[DFT (r2SCAN)] cubic CdS in F-43m, Au atom occupying a Cd lattice site (remark: this charge state isn't settled): nearest-neighbour distance dNN of Au (neighbour: S), charge +2 = 2.31 angstrom, Au dopant offset from the lattice site at q = +2 = 1.12 angstrom, nearest-neighbour distance dNN of Au (neighbour: S), charge 0 = 2.36 angstrom, Au dopant offset from the lattice site at q = 0 = 0.65 angstrom, nearest-neighbour distance dNN of Au (neighbour: S), charge -1 = 2.32 angstrom, Au dopant offset from the lattice site at q = -1 = 1.02 angstrom
[LAK on r2SCAN geometries] In-Ga-O in the amorphous phase (In:Ga at. ratio 1:2), In atom (bonded to 5 O; to 6 O without the defect; 3.85 Å from the defect) at interstitial H (charge -1; as H on metal; nearest metals Ga at 1.5 Å, Ga at 1.9 Å, Ga at 2.8 Å, In at 3.0 Å and Ga at 3.1 Å) (remark: such values missed their lab check, which had only other elements; a learned potential made the glass; usually not the lowest form at this charge): C_Q (e²qQ/h) of ¹¹⁵In = -267 MHz
[LAK on r2SCAN geometries] In-Zn-O in the amorphous phase (In:Zn at. ratio 2:1), O atom (bonded to 1 In and 3 Zn; 2.84 Å from the defect) at interstitial H (charge +1; as a hydroxyl; nearest metals Zn at 2.4 Å, In at 2.6 Å, In at 2.7 Å, In at 2.7 Å and Zn at 3.0 Å) (remark: such values missed their lab check; a learned potential made the glass; includes a lasting rearrangement of the glass): electric quadrupole coupling constant C_Q of the O-17 nucleus = 4.50 MHz
[DD-PBE0 on HSE06 geometries] o-HfO2 in Pca2_1, Y atom occupying a Hf lattice site, charge +1, spin 1, about C1 symmetry, nucleus: Hf with 7 O at 2.02 to 2.18 Å, 2.18 Å from the atom with the most spin (remark: a lower, rearranged state exists; the defect's images may have set the spin's place; the electron may be partly the host's own; the isotropic part lacks core polarization): A_iso(¹⁷⁷Hf) = -14.1 MHz, ¹⁷⁷Hf anisotropic hyperfine parameter b (A∥ = a + 2b) = -0.35 MHz
[DD-r2SCAN] corundum (Al2O3), O vacancy complexed with a Ge atom occupying an Al lattice site, total magnetic moment 1 μB for q = -2 and 0 μB for q = -3 (remark: the same atoms are lower as another defect; a lower electronic state was found): configuration coordinate displacement ΔQ for the -2/-3 transition = 2.62 amu^½ Å, maximum displacement of any atom between the q = -2 and q = -3 geometries = 0.22 angstrom
[DFT-PBEsol] Mg-substituted polar orthorhombic Hf0.5Zr0.5O2 with Mg on 3.12% of cation sites, having compensating vacancies on 1.56% and uncompensated vacancies on 1.56% of its O sites, at zero stress, one Zr16Hf15MgO62 SQS realization, spatially uniform switching, roles of polar and spacer layers exchanged (remark: not checked against measurements): transition-state energy for polarization switching, relative to the initial polar state = 52.7 meV per formula unit, reaction energy of polarization switching, E_final − E_initial, without dopant rearrangement = 22.4 meV per formula unit, switched charge density along c divided by two (Ps) = 50.0 μC cm⁻²
[HSE06 ΔSCF] HfO2 with an interfacial layer of SiO2 on Si0.75Ge0.25(001) strained to match silicon, Ge atom (bonded to 2 Si at 2.33 to 2.35 Å, 1 Ge at 2.42 Å and 1 Sb at 2.60 Å; bonded to the added Sb; 1.9 Å into the Si0.75Ge0.25 from the Si0.75Ge0.25/SiO2 interface at the channel's lower face) at a Si dangling bond (backed by two Ge and one Si) with Sb in place of the Si (charge 0; 0.2 Å into the Si0.75Ge0.25 from the Si0.75Ge0.25/SiO2 interface at the channel's lower face) in a stack (remark: atoms' shifts narrowly missed their lab check; one small model of the interface; the alloy is an ordered stand-in): ΔEB(Ge 2p) relative to the same atom in the defect-free system = 0.07 eV
[harmonic transition-state theory on r2SCAN+rVV10//rev-vdW-DF2] the reaction CH3CH2CH2CH3* → CH3CH2CH2CH2* + H* on Al/Cu-terminated θ-CuAl2(101) (remark: the same calculation in rev-vdW-DF2 missed its lab check on barriers): log10 kf(200 °C) in s⁻¹ = -2.5, log10 kf(300 °C) in s⁻¹ = 0.0, log10 kf(400 °C) in s⁻¹ = 1.7, log10 kb (s⁻¹ per site, unit coverages) at 300 °C = -0.4, log10 of the reactive sticking coefficient at 300 °C = -12.6
[DFT (r2SCAN)] amorphous oxide with a metal composition of In:Ga:Zn = 1:3:2, O atom (bonded to 3 Ga; 2.80 Å from the defect) at an O vacancy (charge 0; the missing O was bonded to 2 Ga and 1 Zn; nearest metals Ga at 1.7 Å, Ga at 1.7 Å, Zn at 2.8 Å, Ga at 3.2 Å and Ga at 3.3 Å) (remark: not checked against measurements; a learned potential made the glass; with the core hole its sign may differ): O 1s binding energy shift in the initial-state approximation, relative to the O mean in the pristine film = 0.60 eV, initial-state contribution to the O 1s binding energy shift, referenced to the same atom with no defect present = 0.06 eV
[optB88-vdW//rev-vdW-DF2] reaction Mo2N(s) + MoBr4(g) → 2 MoBr2(s) + MoN(s) (remark: this method missed its lab check, putting depositions too far uphill): ZPE-uncorrected reaction energy (electronic energies only) = -2.78 eV, ΔG at 200 °C with each gas at 1 bar = -1.51 eV, ΔG at 300 °C with each gas at 1 bar = -1.26 eV, ΔG at 400 °C with each gas at 1 bar = -1.01 eV
[LDA on r2SCAN+rVV10 geometries] unsupported 6-cation-layer (100) slab cleaved from ferroelectric o-ZrO2 (Pca21), polarization along c, H2O adsorbed on both sides, 2 per side per 26 Å² surface cell (remark: the same calculation in r2SCAN+rVV10 missed its lab check; the bare film is only metastable): ΔE per adsorbed H2O with respect to the clean film (negative when adsorption is favored) = -1.780 eV
[HISS] O dangling bond (backed by one Si) with added F near the interface of SiO2 on Si(001) (model 3), at a depth of 5.4 Å in amorphous SiO2 from interface 1 (remark: one site in one model; the site was built around H, so may be tight; a lower structure may be missing; not checked against measurements): fluorine binding energy (positive when bound, relative to the free atom) for a charge-conserving reaction at q = 0 = 1.76 eV
[r2SCAN-D4/SMD//B3LYP-D4] two-HF pathway for Si–N cleavage of the silicon nitride model cluster Si(NH2)(OH)2-NHSiH3 in water, 3 extra explicit H2O, [preassociated etchant] = 1 M, associative mechanism (remark: this method missed its lab check; the change with temperature is unreliable; probably overstates the barrier, as another protonated group would leave first; ωB97M-V's Si-N barriers are far below those from measured etch rates): log10 of the pseudo-first-order Eyring rate constant per bond in s⁻¹ at 80 °C and 1 mol/L preassociated etchant = 9.3
[harmonic transition-state theory on rev-vdW-DF2] dissociation of adsorbed Ni(CH2CHCH2)2 into Ni(CH2CHCH2)(CH2CHCH)* and H* on Si-terminated NiSi2(111) bearing 5.2 CH3 per nm², simulation cell of 1.15 nm² in the surface plane (remark: this method missed its lab check on clean surfaces' barriers; may be too fast, as any rise to the separated fragments isn't counted): log10 kf(200 °C) in s⁻¹ = 0.0, log10 kf(300 °C) in s⁻¹ = 2.3, log10 kf(400 °C) in s⁻¹ = 3.8, log10 of the reactive sticking coefficient at 300 °C, neglecting site blocking by the layer = -3.2
[r2SCAN on r2SCAN+rVV10 geometries] Si0.5Ge0.5(100)(2×1) surface with one chlorine atom bonded to each end of every dimer, surface Ge atom (bonded to 3 Si, and to C of the adsorbate; 2.0 Å below the adsorbate-free surface's top heavy atom) beside reacted AlMe2(OiPr) (split into C4H10AlClO (with Cl from the slab, with no bond to the surface) and CH3 (on Ge)), adsorbed at a surface density of 0.82 × 10¹⁴ per cm² (remark: one random arrangement of the alloy; other products may be lower): net Bader charge of the germanium atom in the ground state = 0.18 e, net Bader charge of the core-ionized germanium atom, core-hole charge included = -0.48 e
[DFT (r2SCAN)] Mg replacing Hf near the interface of an amorphous HfO2 layer on amorphous SiO2, 7-coordinated site (all O) in amorphous SiO2, 0.2 Å away from interface 2 (remark: one site in one model; a metastable level in HSE06; not converged with the cell's size; the same calculation in HSE06 missed its lab check): (-1/-2) charge transition level above the a-HfO2 VBM = 0.25 eV